compound  system  functional  remark  result
rearranged form of amorphous SiO2 with F  one impact of a neutral 50 eV Ar atom, incident at 30° from the normal, on a line that passes 1.24 Å from O 2.6 Å below the top and 1.90 Å from Si 4.0 Å below the top, slab at 0 K, at the moment of the greatest force on the projectile  r2SCAN molecular dynamics  one trajectory, not a mean; a learned potential made the glass  total force on the impinging particle 21.9 eV/Å; d(projectile–nearest O) 1.69 Å; projectile's kinetic energy 39.39 eV
MoS2 monolayer  one impact of a neutral 25 eV Ar atom, incident along the normal, aimed at a point 0.1 Å from the highest atom, which is S, on a line that passes 0.10 Å from S at the top and 1.73 Å from Mo 1.6 Å below the top, slab at 0 K, at the moment of the greatest force on the projectile  r2SCAN molecular dynamics  one trajectory, not a mean  total force on the impinging particle 28.8 eV/Å; d(projectile–nearest S) 1.59 Å; depth of the projectile relative to the highest host atom (positive below, negative above) -1.29 Å; projectile's kinetic energy 6.95 eV
clean Mo(110)  one impact of a neutral 50 eV Ar atom, incident along the normal, aimed at a point 0.1 Å from the highest Mo atom, on a line that passes 0.10 Å from Mo at the top and 1.47 Å from Mo 2.1 Å below the top, slab at 0 K, at the moment of the greatest force on the projectile  r2SCAN molecular dynamics  one trajectory, not a mean  total force on the impinging particle 131.6 eV/Å; d(projectile–nearest Mo) 1.34 Å; depth of the projectile relative to the highest host atom (positive below, negative above) -1.21 Å; projectile's kinetic energy 1.93 eV
clean W(110)  one impact of a neutral 25 eV Xe atom, incident along the normal, aimed at a point 0.1 Å from the highest W atom, on a line that passes 0.10 Å from W at the top and 1.48 Å from W 2.1 Å below the top, slab at 0 K, at the moment of the greatest force on the projectile  r2SCAN molecular dynamics  one trajectory, not a mean  total force on the impinging particle 57.1 eV/Å; d(projectile–nearest W) 1.82 Å; depth of the projectile relative to the highest host atom (positive below, negative above) -1.67 Å; projectile's kinetic energy 2.66 eV
bare MgO(100) slab  one impact of a neutral 25 eV H atom, incident along the normal, aimed at a point 0.1 Å from the highest Mg atom, on a line that passes 0.10 Å from Mg at the top and 0.09 Å from O 2.1 Å below the top, slab at 0 K, at the moment of the greatest force on the projectile  r2SCAN molecular dynamics  the pseudopotentials make the closest collision's repulsion too high; one trajectory, not a mean  total force on the impinging particle 100.9 eV/Å; d(projectile–nearest Mg) 0.68 Å; depth of the projectile relative to the highest host atom (positive below, negative above) -0.61 Å; projectile's kinetic energy 0.89 eV
bare TiN(100) slab  one impact of a neutral 25 eV Ar atom, incident along the normal, aimed at a point 0.1 Å from the middle of the widest gap between the top atoms, on a line that passes 1.40 Å from N at the top and 1.58 Å from N at the top, slab at 0 K, at the moment of the greatest force on the projectile  r2SCAN molecular dynamics  one trajectory, not a mean  total force on the impinging particle 23.3 eV/Å; d(projectile–nearest Ti) 1.81 Å; depth of the projectile relative to the highest host atom (positive below, negative above) -0.74 Å; projectile's kinetic energy 5.70 eV